Computed values

formula; system; method; remark; log10[k(250 °C)/s⁻¹] for the adsorbed precursor state reacting
non-crystalline HfO2 with 6.7 surface OH groups per square nanometer; "reaction O-H* + HfCpCl3 → O-HfCl3* + CpH (HfCpCl3 = trichloro(cyclopentadienyl)hafnium) at a full inhibitor layer of butanethiol (bound by BuSH + OH* → C4H9S* + H2O; 3.3 per nm²), less one molecule per cell,, 1.19 nm² supercell, gas pressure 10 Pa"; transition-state theory on optB88-vdW//r2SCAN+rVV10; "not checked against measurements; one patch of a glass that a learned potential made; with estimated vibrations"; -0.6